Calculated properties

HSEsol run on Ba1 In1 P1, (100)-oriented film, ~8 Å thick, indexed on the ordered crystal's axes (remark: doubtful) finished: density of states within about 0.2 eV of the Fermi level = 0.236 states/eV per atom
PBEsol run on ordered Cs0.2Rb0.8Br (No. 139), (110)-oriented surface, t_film = 10.4 Å finished: electron affinity = 1.54 eV
r²SCAN0 run on Al1 In6 N7 (No. 160) finished: theoretical widest gap near the Fermi level = 1.749 eV, theoretical gap between filled and empty levels = 1.749 eV
HSE06 run on Ag1 Ca2 Pd3 Sb4 (No. 115), neutral calcium-on-palladium antisite (Ca_Pd) (5-fold site), 30-atom cell, chemical potentials of the pure elements (remark: doubtful: it includes the strain energy of another functional's geometry) finished: formation energy = 1.47 eV
r2SCAN run on Cs1 Li1 Pb1 Se2 (No. 12), (110)-oriented surface, t_film = 8.6 Å finished: ionization energy = 4.02 eV
r2SCAN run on ordered Ta0.25Nb0.75Cr2 (No. 115) finished: density = 8.873 g/cm³, mean distance to the nearest neighbour = 2.574 Å, lattice constant a = 4.872 Å, lattice constant c = 6.905 Å, mean distance from Ta to its 16 nearest neighbours = 2.888 Å, mean distance from Nb to its 16 nearest neighbours = 2.891 Å
GW (G0W0 from r²SCAN) run on CdZn2O3 (Cmc21) finished: theoretical band gap = 1.45 eV
r2SCAN run on r-boron nitride (No. 160), neutral native boron interstitial (B_i), 50-atom host supercell finished: net spin moment of the cell = 1 μB, largest spin moment on one atom = 0.159 μB
PBEsol+DMFT run on B1 Co2 La1 P1 (No. 107) finished: largest lasting moment of a d shell in the paramagnet = 0.114 μB, largest instantaneous moment of a d shell = 1.402 μB
optB88-vdW run on Cr4 Ga1 Nb1 (No. 216), substitutional tin on the gallium site (Sn_Ga), 1 out of 4 finished: density of states within about 0.4 eV of the Fermi level = 0.650 states/eV per atom
MACE-MPA-0 (machine-learned potential) run on B2 Co3 Mn1 (No. 42), neutral manganese-on-cobalt antisite (Mn_Co) (next to 4 B, 7 Co and 4 Mn), 36-atom cell, chemical potentials of the pure elements finished: formation energy = -0.28 eV
r2SCAN run on barium digermanide (No. 62), substitutional silicon on the germanium site (Si_Ge) (site 1 of 3), 1 out of 32 finished: lattice constant a = 9.167 Å, lattice constant b = 6.843 Å, lattice constant c = 11.70 Å, mean distance from the doped site to its 3 nearest neighbours = 2.473 Å, change in volume per atom = -0.112 %
HSE06 run on Cu5 Ge1 Pd6 (No. 65), (010)-oriented surface, t_film = 18.9 Å (remark: doubtful: it includes the strain energy of another functional's geometry) finished: surface energy = 1.40 J/m²
r2SCAN run on Cd1 Li2 O4 Si1 (No. 31), substitutional indium on the silicon site (In_Si), 1 out of 4 finished: lattice constant a = 6.633 Å, lattice constant b = 5.442 Å, lattice constant c = 5.074 Å, mean distance from the doped site to its 4 nearest neighbours = 2.033 Å, change in volume per atom = 4.716 %
r2SCAN run on Ga2 Mg1 Nb1 (No. 123), neutral vacant niobium site (Va_Nb), 32-atom host supercell finished: density of states within about 0.4 eV of the Fermi level = 0.353 states/eV per atom
r²SCAN+SOC run on In1 Pt1 Sr1 (No. 189) finished: theoretical band gap = 0.00 eV
r²SCAN+rVV10 run on Ba2 Ni1 Zn1 (No. 160) finished: formation energy = -0.09 eV per atom
r2SCAN run on As2 Ga1 In4 Sb3 (No. 44), (100)-oriented surface, t_film = 6.7 Å finished: theoretical band gap = 0.42 eV
SOGGA run on Al1 Ca1 Pt1, (100)-oriented film, slab thickness of about 7 Å finished: theoretical band gap = 0.00 eV
r²SCAN-L run on W1 Zn6 (No. 225), substitutional molybdenum on the tungsten site (Mo_W), 1 out of 4 (remark: doubtful: it includes the strain energy of another functional's geometry) finished: substitution energy = -0.48 eV
HSE06 run on Al2 La1 Mg1 Pt4 (No. 166) (remark: doubtful: it includes the strain energy of another functional's geometry) finished: formation energy = -1.16 eV per atom
LDA run on dittmarite-type KH2NiPO5, (100)-oriented surface, t_film = 11.0 Å finished: largest spin moment on one atom = 1.579 μB
TM run on cobalt (No. 191), (10-11)-oriented surface, t_film = 9.8 Å (remark: doubtful: it includes the strain energy of another functional's geometry) finished: surface energy = 2.75 J/m²; vs experimental value: Co (Fm-3m): mean surface energy = 1.95 J/m² (solid-vapour, near melting point)
r2SCAN run on Al1 Ba1 Ga1 Te4 (No. 125), (100)-oriented surface, t_film = 4.2 Å finished: surface energy = 0.24 J/m²
PBEsol run on In2SbBi (I-42d), neutral In-on-Bi antisite, 32-atom cell, from the pure elements (remark: doubtful) finished: formation energy = 0.64 eV
HISS run on HfCoSi (P4/nmm), (100) surface, 9.2 Å film finished: theoretical band gap = 0.00 eV
SevenNet-0 (machine-learned potential) run on lanthanum disilicate (No. 96) finished: elastic constant C44 = 16.31 GPa, highest zone-centre vibration of the computed cell = 945.5 cm⁻¹, Poisson's ratio (Hill average) = 0.358, longitudinal speed of sound in a polycrystal = 5.657 km/s, transverse speed of sound in a polycrystal = 2.657 km/s, elastic Debye temperature = 367.8 K
r2SCAN run on Co3 Ni6 Pd1 (No. 11) finished: magnetic moment = 1.02 μB per atom
r2SCAN run on Cu3 Rh3 S8 (No. 166), substitutional phosphorus on the sulfur site (P_S) (next to 1 Cu and 3 Rh), P doping level: 12.5% finished: lattice constant a = 6.945 Å, lattice constant c = 16.84 Å, mean distance from the doped site to its 4 nearest neighbours = 2.319 Å, change in volume per atom = -0.173 %
r2SCAN run on Ni2 Pd1 Sc3 (No. 123), (110)-oriented surface, t_film = 4.5 Å finished: work function = 3.28 eV
HSE06 run on O4 Ta1 V1 (No. 119), substitutional cadmium on the vanadium site (Cd_V), 1 out of 5 finished: substitution energy = 4.82 eV
HSE06 run on Br9 Nb2 S4 Tl5 (No. 12), substitutional cadmium on the thallium site (Cd_Tl) (6-fold site), 1 out of 10 finished: theoretical widest gap near the Fermi level = 2.391 eV, theoretical gap between filled and empty levels = 0.000 eV